DFT results

Au₂Li (P6/mmm) | PET-OMat-S (machine-learned potential) | elastic stiffness constant C11: 106.8 GPa | elastic stiffness constant C12: 113.0 GPa | elastic stiffness constant C13: 28.10 GPa | elastic stiffness constant C33: 189.0 GPa | elastic stiffness constant C44: -1.03 GPa